CrWMo2O12 [P1] was studied in revTPSS (remark: doubtful: it includes the strain energy of another functional's geometry), where its energy of mixing from WMoO6 and CrMoO6 in the P21 structure equals 13.94 meV/atom.